CaUO4 [R-3m, no. 166] was studied in r2SCAN, where its density equals 7.44 g/cm³, its energy above competing phases equals -127 meV/atom and its cohesive energy equals 6.63 eV/atom. In the lab, it shows a density of 7.45 g/cm³.